Calculated properties

Crystal; Space group; Case; Method; Remark; Result
clean p(2×2)-reconstructed Si(100) surface with asymmetric dimers compared with amorphous Al₂O₃ bearing 7.2 OH groups per nm²; -; initial uptake of GeH4 with no inhibitor, precursor at 10 Pa; transition-state theory on r²SCAN+rVV10 (no better than guessing on published processes); "this method missed its lab check on sticking probabilities; first steps on ideal surfaces, not a film's selectivity; one patch of a glass that a learned potential made; the limits are for a further step that takes 1 s or no time; the slab has a lower form; this approach missed its lab check on selectivity; uptake on Al2O3 is rough; uptake on bare Si may be too low"; "lower bound on log10 of the ratio of the uptake rate on bare Si to that on Al₂O₃ at 400 °C 7.4; lower bound on log10 of the ratio of the uptake rate on bare Si to that on Al₂O₃ at 500 °C 6.4; lower bound on log10 of the ratio of the uptake rate on bare Si to that on Al₂O₃ at 600 °C 5.2; upper limit on the base-10 logarithm of the ratio of precursor uptake rates on bare silicon versus Al₂O₃ at 400 °C 11.1; upper limit on the base-10 logarithm of the ratio of precursor uptake rates on bare silicon versus Al₂O₃ at 500 °C 9.8; upper limit on the base-10 logarithm of the ratio of precursor uptake rates on bare silicon versus Al₂O₃ at 600 °C 8.5"
rhombohedral La₂Rh₇; R-3m; r2SCAN structure; PBEsol + Boltzmann transport with a constant mean free path; "the same calculation in r2SCAN missed its lab check; so anisotropic that a polycrystal's value can lie far from the mean"; "normal Hall coefficient at 295 K (low field along a, negative for n-type conduction) 0.325 ×10⁻¹⁰ m³/C; weak-field ordinary Hall constant at 295 K for a c-axis field (positive if hole-like) 1.98 ×10⁻¹⁰ m³/C; directional mean of the ordinary Hall coefficient for ωcτ ≪ 1 at 295 K (RH < 0 for electrons) 0.878 ×10⁻¹⁰ m³/C"
monoclinic HfO₂; P2₁/c; Cr atom occupying a Hf lattice site, net spin 2 μB at charge 0 and 3 μB at charge -1; HSE06 hybrid DFT; -; "mass-weighted displacement ΔQ between charge states 0 and -1 2.17 amu^½ Å; largest shift in atomic position between the relaxed 0 and -1 charge states 0.13 Å"
clean (0001) surface of ruthenium; -; "reaction [C5H6O2]H* + Ru(EtCp)2 → [C5H6O2]Ru(EtCp)* + EtCpH (Ru(EtCp)2 = bis(ethylcyclopentadienyl)ruthenium) at a full inhibitor layer of acetylacetone (enol) (bound by Hacac → C5H7O2* + ½ H2; 2.5 per nm²), 1.57 nm² cell, gas at 10 Pa"; transition-state theory on optB88-vdW//r²SCAN+rVV10; "not checked against measurements; with estimated vibrations"; log10[k(250 °C)/s⁻¹] for the adsorbed precursor state reacting -10.0
tetragonal TiAl; P4/mmm; bound S–vacancy pair, with the vacancy on the Ti site,, S next to 4 Ti and 8 Al; r2SCAN meta-GGA; run without spin, though r2SCAN would give the crystal moments; "S vibrational energy ħω (lowest of three modes, frozen host lattice) 21 meV; energy quantum of the second-highest of the three localised sulfur vibrations with the host held fixed 27 meV; vibrational quantum hν of S in a rigid host (stiffest of three modes) 27 meV"
pair of neutral S and Mn atoms in vacuum; -; lowest electronic state found, spin-unrestricted; scalar-relativistic r²SCAN; -; "expectation value of the S² operator with the atoms 1.1 Å apart 8.75; expectation value of the S² operator with the atoms 1.2 Å apart 8.76; expectation value of the S² operator with the atoms 1.3 Å apart 8.76; expectation value of the S² operator with the atoms 1.4 Å apart 8.76; expectation value of the S² operator with the atoms 1.5 Å apart 8.77; expectation value of the S² operator with the atoms 1.6 Å apart 8.79"
the gas-phase dissociative ionization e⁻ + ZrCl3(acac) → ZrCl3⁺ + acac + 2 e⁻; -; acac: acetylacetonato; B2GP-PLYP-D3(BJ)//ωB97X-D3(BJ); not checked against measurements; 0 K thermochemical threshold energy 13.20 eV
monoclinic SrPd₂Bi₂; P2₁/m; r2SCAN structure, axes b < a < c; DFT (PBEsol); without dispersion, so weakly bound layers or chains may lie too far apart; ρλ (constant λ, from direction-averaged σ) 19.2 ×10⁻¹⁶ Ω m²
transition state for gas-phase oxidative addition of SiH₄ to Pt(CH₃)₂(CO)₂ to give PtH(SiH₃)(CH₃)₂(CO)₂; -; singlet path; ωB97X-D3(BJ); -; "d(Si–H) of the breaking bond 1.68 Å; Mayer bond order (MBO) of the Si–H bond being broken 0.65; incipient Pt–Si bond distance 2.55 Å; Mayer bond order between the bond-forming Pt and Si atoms 0.44; incipient Pt–H bond distance 1.76 Å; Mayer bond order between the bond-forming Pt and H atoms 0.29"
reaction RhCp(CO)2* → Rh(CO)2* + (Cp)* on Rh(111) precovered with 5.1 O per nm²; -; 1.57 nm² cell; harmonic transition-state theory on RPBE//rev-vdW-DF2; "a lower path may have been missed; DFT didn't follow the whole path; may be too fast, as any rise to the separated fragments isn't counted"; "log10 of the forward rate constant in s⁻¹ at 200 °C -3.0; log10 of the forward rate constant in s⁻¹ at 300 °C -0.1; log10 of the forward rate constant in s⁻¹ at 400 °C 1.9; log₁₀ of the reaction probability per gas-surface collision at 300 °C, without blocking by the layer -12.6"
SiO₂(101) (α-cristobalite, single SiOH: 4.9 nm⁻²); -; "surface O atom (bonded to H and Si, and to Hf of the adsorbate; level with the adsorbate-free surface's top heavy atom) beside the adsorbed product of the step Hf-O-H* + LaCp3 → Hf-O-La(C5H5)2* + CpH (earlier: HfCl4 binds at O-H and loses Cl as HCl, then H2O replaces the grafted group's Cl with OH, releasing HCl (three times)), coverage 0.61 per nm²"; r²SCAN ΔSCF on r²SCAN+rVV10 geometries; "its lab check passed, but had no case like this; the product may have lower forms"; "O 1s BE (vs. E_vac of the adsorbate-free surface, one-point calibration to experiment) 539.66 eV; EB(O 1s) − EB(substrate O 1s) 1.69 eV; initial-state term of ΔEB(O 1s) relative to the substrate line 1.53 eV; O 1s core-level shift from the substrate line (final-state part only) 0.16 eV"
H-covered Ge(001)-2×1, with its top layer of Si; -; "reaction H* + H* → H2(g) (recombinative desorption; both atoms leave one Si atom) with both atoms from the first of two neighbouring top atoms that aren't dimerised (SiH-H and SiH-H), 2.56 nm² cell"; ωB97M-V//r²SCAN+rVV10; "r2SCAN+rVV10 missed its lab check on barriers; the saddle covers only part of the step"; "activation barrier 2.11 eV; barrier for the back reaction of the adsorbed products 0.26 eV"
amorphous In-Ga-Zn-O (In:Ga:Zn = 5:1:3); -; "In atom (neighbours O at 2.06, 2.15, 2.18, 2.20 and 2.23 Å; nearest metal Zn at 2.95 Å; 3.83 Å from the defect) at interstitial H (charge +1; as a hydroxyl; nearest metals Zn at 2.3 Å, In at 2.6 Å, In at 2.7 Å, In at 2.8 Å and In at 2.9 Å)"; r2SCAN meta-GGA; "such values missed their lab check, which had only other elements; a learned potential made the glass"; "¹¹⁵In quadrupolar coupling constant C_Q 313 MHz; ηQ 0.67"
hexagonal Os; P6₃/mmc; Ru dissolved; optB86b-vdW on r²SCAN geometries; the same calculation in r2SCAN missed its lab check on differences between solutes; equilibrium Ea for diffusion via vacancies, from the ground-state site 6.36 eV
an extra Mg atom in amorphous LaAlO3; -; charge 0, mean over cells' lowest sites; r2SCAN meta-GGA; "not checked against measurements; a learned potential made the glass; charge or spin leaves the guest in some cells"; "solution energy referenced to bulk Mg 0.77 eV; incorporation energy relative to an isolated Mg atom -0.94 eV"
5-layer stack of WSe2 in AbA BcB CaC AcA CbC stacking; -; sites lettered from the bottom, anions in capitals; rev-vdW-DF2; not checked against measurements; "in-plane lattice parameter a constrained to the monolayer value 3.299 Å; binding energy per pair of adjacent layers 22.63 meV/Å²; out-of-plane potential difference (top minus bottom, in vacuum) -159.8 mV; 2D polarization Pz (+z upward, normal to the layers) -1.415 pC/m"
gaseous MoBr(CO); -; name: bromo(carbonyl)molybdenum; ωB97M-V//ωB97X-D3(BJ); -; "Mo 4d component of the MO emptied upon vertical ionization 52 %; Mo 5s component of the MO emptied upon vertical ionization 38 %; Br 4p component of the MO emptied upon vertical ionization 5 %; √⟨r²⟩ of the orbital emptied upon vertical ionization 1.6 Å"
zinc blende ZnTe; -; interstitial H, in the lowest form on its migration path; r2SCAN meta-GGA; "a rival form or path lies close; not checked against measurements"; "lowest diagonal component of the elastic dipole tensor in its principal axes, for charge state +1 and a Fermi level at the valence band edge (positive if it swells the crystal) 5.0 eV; second-largest principal value of the elastic dipole tensor Pij at q = +1 with the Fermi level at the valence band edge (positive sign for expansion) 5.0 eV; largest elastic dipole eigenvalue at charge +1, Fermi energy at the valence-band maximum (positive if the lattice expands) 6.8 eV"
the gas-phase dissociation Mo(CO)2(NH3)⁺ → Mo(CO)(NH3)⁺ + CO; -; -; ωB97M-V//ωB97X-D3(BJ); "not checked against measurements; unsure, as CCSD(T) disagrees; a ground state's spin is unsure"; dissociation energy at 0 K 0.90 eV
TaSi2; P6422; (11-21) surface, outer planes as cut: Si/TaSi/Si/TaSi at depths of 0.0/0.1/1.5/1.6 Å; optB88-vdW//rev-vdW-DF2; not checked against measurements; surface energy per unit area 2.49 J/m2
single Ta adatom on bare wurtzite ZnO(10-10); -; including any reaction with the surface; rev-vdW-DF2; "the same calculation in r2SCAN+rVV10 missed its lab check; it reacts with the surface, and a lower structure may well be missing"; energy gain on adsorption of an isolated atom, E(slab) + E(free atom) − E(adatom/slab) 8.14 eV
the reaction AlH3(N(CH3)3)* → AlH3* + N(CH3)3* on Al/Ni-terminated NiAl(110) precovered with 6.4 Cl per nm²; -; 0.94 nm² cell; rev-vdW-DF2; "this method missed its lab check on clean surfaces' barriers; the search may have missed a lower arrangement of the layer; only an estimate, as no saddle converged"; ETS relative to the gas-phase reactant -1.15 eV
Si₂H₆ on Mo(110) with 6.2 preadsorbed Br atoms per nm²; -; 1.12 nm² cell; r²SCAN+rVV10//rev-vdW-DF2; "the same calculation in rev-vdW-DF2 missed its lab check on clean surfaces; an adsorbed state may be short-lived; only a state on top of the layer, and a chemisorbed one may have been missed; it may split as it lands"; adsorption energy E_ads (negative = bound) -0.37 eV
acid–base equilibrium [In(HO₂)(H₂O)₅]²⁺ ⇌ H⁺ + [In(HO₂)(OH)(H₂O)₄]⁺ in aqueous medium; -; ligand, in any protonation state: peroxide; PBE0-D3(BJ)/SMD//B3LYP-D4 with no outer waters and a literature proton hydration energy; "the same calculation in ωB97M-V/SMD missed its lab check; the method's mean absolute error on like measurements is 4.1 log units"; −log₁₀ Ka (T = 25 °C) 1.9
gas-phase dissociation Ga(EtCp)Me⁻ (rearranged) → GaMe + EtCp⁻; -; -; ωB97M-V//ωB97X-D3(BJ); not checked against measurements; dissociation energy at 0 K 1.12 eV
inward diffusive transport of O at the mixed Al–Ir termination of IrAl(110); -; 2.0 O atoms/nm², from its most stable site on the surface to that up to 2.15 Å deep; r²SCAN+rVV10 on rescaled rev-vdW-DF2 geometries; not checked against measurements; zero-point-exclusive overall barrier height 3.91 eV
post-reaction complex of the ligand exchange NbF₅ + AlH₃ → NbHF₄ + AlH₂F in the gas phase; -; singlet; ωB97X-D3(BJ); -; "F–Al Mayer BO (additional inter-reactant bond) 0.70; Hirshfeld partial charge summed over the first reactant's atoms -0.21 e"
Cl atom loss from gaseous SnCl(NH₂)₂ to form Sn(NH₂)₂; -; -; PBE0-D3(BJ)//ωB97X-D3(BJ); not checked against measurements; 0 K bond dissociation energy 2.18 eV
perovskite SrTiO₃ with 4 Sr replaced by Ca in a supercell of 8 formula units; -; one quasi-random cell, (001) film at +1% biaxial strain, space group Pm, pseudocubic axes a ≤ b, single domain at 0 K and fixed strain; r²SCAN+rVV10 with PBEsol's Born charges and ε∞; "this method missed its lab check; the perovskite cell's tilts and polarity may come from its cation order; for one orientation of the dopants; the cell is polar, so this may be a frozen ferroelectric's response; omits the quantum motion that keeps real SrTiO3 non-polar"; "Tr(ε_static)/3 110; through-thickness static relative permittivity 96.6; total (electronic + ionic) dielectric constant along a 39.6; b-axis static dielectric constant 194; static relative permittivity along the c axis 96.6"
low-density amorphous InGaZnO₄ (4.75 g/cm³); -; "Ga atom (with a share of the trapped electrons; neighbours O at 1.85, 1.88 and 2.02 Å; nearest metal In at 2.88 Å; 1.4 Å from the defect) at an O vacancy (charge 0; the missing O was bonded to 2 In and 1 Ga; nearest metals Ga at 1.4 Å, In at 1.7 Å, In at 2.3 Å, Ga at 3.3 Å and Zn at 3.8 Å)"; LAK on r²SCAN geometries; "such values missed their lab check; a learned potential made the glass"; "C_Q(⁷¹Ga) 26.0 MHz; ηQ 0.40"
gaseous OsOCl2; -; name: dichlorooxoosmium; ωB97M-V//ωB97X-D3(BJ); -; "Os 5d component of the MO emptied upon vertical ionization 69 %; Cl 3p component of the MO emptied upon vertical ionization 30 %; √⟨r²⟩ of the orbital emptied upon vertical ionization 1.6 Å"
aqueous cleavage of the In-O bond of In(OH)2(H2O)-OZn(OH)(H2O)2 (a cluster model of an oxide of In, Ga, Zn or Sn, such as IGZO or ITO) by oxalic acid; -; 3 further explicit waters, etchant at 1 mol/L, a path on which the metal first binds the new group; ωB97M-V/C-PCM//B3LYP-D4; "this method missed its lab check; the change with temperature is unreliable; the metal has fewer neighbors than in many solids, so may react far more easily than its film; the metal may hold too few waters; ωB97M-V's barriers on metals are below measured ones; forms with a further bridge, which can be much lower, were left out"; log10 of the reaction rate per bond in 1/s from the Eyring equation at 80 °C with 1 M etchant 5.7